Simulation summary

| crystal | symmetry | functional | result |
|---|---|---|---|
| cubic Cu4Br3Cl | Pm-3m | PET-MAD-S 1.6 (machine-learned potential) | lowest optical phonon frequency at Γ (imaginary shown as negative) -66.29 cm-1 |
| Hf5NbC2N4 | P-3m1 | LDA (VWN) | density of states N(E) averaged over approximately E_F ± 0.4 eV 0.292 states/eV per atom |